First-principles data

| Crystal | Space group | System | Functional | Remark | Substitution energy [eV] |
|---|---|---|---|---|---|
| orthorhombic YSc2O4 (yttrium scandium oxide) | Cmcm | N_O (next to 2 Sc and 2 Y), 1 in 24 | MACE-MPA-0 (machine-learned potential) | - | 2.39 |
| monoclinic ZrSeTe | Cm | As_Te (site 1 of 4), 1 in 12 | HSE06+D3(BJ) | - | 1.15 |
| In3Ga2P2Sb3 | C2 | Si substituting for Ga, 1 in 6 | optPBE-vdW | doubtful: it includes the strain energy of another functional's geometry | 1.14 |
| hexagonal Ti3Sn | - | In_Sn, 1 in 6 | r²SCAN | - | 0.51 |
| orthorhombic Mg2SiO4 | Cmc21 | Lu_Mg (4-fold site), 1 in 12 | r²SCAN | - | 1.97 |
| hexagonal MgNiP (magnesium nickel phosphide) | P63/mmc | Te_P, 1 in 8 | HSE06 | - | 0.64 |
| monoclinic Sr6SeTe5 | C2/m | Cl_Te (site 1 of 3), 1 in 15 | r2SCAN+D3(BJ) | doubtful | -0.10 |
| Pd3Cu7 | P-1 | Ni substituting for Pd (next to 12 Cu), 1 in 9 | HSE06 | doubtful: it includes the strain energy of another functional's geometry | 1.03 |
| tetragonal intermetallic TaW3 | P4/mmm | Zr_Ta, 1 in 8 | MACE-MPA-0 (machine-learned potential) | - | 0.78 |
| triclinic ordered In0.625Ga0.375Se0.5S0.5 | P1 | I_Se (site 2 of 4), 1 in 8 | rVV10 | doubtful | 0.75 |
| monoclinic SnSi2 (tin silicide) | P2/m | As_Si (site 2 of 4), 1 in 16 | LDA | doubtful: it includes the strain energy of another functional's geometry | 0.14 |
| orthorhombic CdHgZnS3 (cadmium mercury zinc sulfide) | Pmm2 | Ga_Zn (site 2 of 2), 1 in 4 | r2SCAN-L | doubtful: it includes the strain energy of another functional's geometry | 0.84 |
| alpha-WP2 | - | Bi_P (6-fold site), 1 in 24 | vdW-DF | doubtful: it includes the strain energy of another functional's geometry | 3.28 |
| Ruddlesden-Popper Ba2ZrO4 | I4/mmm | Ta_Ba, 1 in 10 | SOGGA | doubtful: it includes the strain energy of another functional's geometry | 5.67 |
| monoclinic Y4GaAsS2 | P2/m | Cl_S (site 2 of 2), 1 in 8 | HSE06 | - | 1.30 |
| Sn3Ge2 | Cm | Sb substituting for Ge (next to 3 Ge and 1 Sn), 1 in 12 | r²SCAN | doubtful | 0.22 |
| AlB2-type YB2 | P6/mmm | Al_B, 1 in 16 | SevenNet-l3i5 (machine-learned potential) | - | 1.30 |
| tetragonal intermetallic CaAg2Ga2 | I4/mmm | Cd_Ga, 1 in 18 | r2SCAN+SOC | doubtful: it includes the strain energy of another functional's geometry | 0.49 |
| hexagonal Ni2Ge (nickel germanide) | P63/mmc | Co_Ni (14-fold site), 1 in 24 | vdW-DF-cx | doubtful: it includes the strain energy of another functional's geometry | 0.24 |
| monoclinic ordered Sn0.375Ge0.375Si0.25 | Pm | Sb_Sn (next to 3 Ge and 1 Sn), 1 in 12 | HSE06 | doubtful: it includes the strain energy of another functional's geometry | 0.61 |
| monoclinic Sn5Ge8C | Cm | In_Sn (site 5 of 5), 1 in 15 | LDA | doubtful: it includes the strain energy of another functional's geometry | 0.26 |
| tetragonal intermetallic NbMoRu6 | P4/mmm | Zr_Nb, 1 in 4 | r2SCAN+SOC | doubtful: it includes the strain energy of another functional's geometry | -0.09 |
| orthorhombic Ca2Cu4PtGe3 (calcium copper platinum germanide) | C222 | As_Ge (4-fold site), 1 in 9 | r²SCAN | - | -0.22 |
| tetragonal intermetallic Pd12AgSn3 | P4/mmm | In_Sn (site 1 of 2), 1 in 6 | PBEsol | - | 0.32 |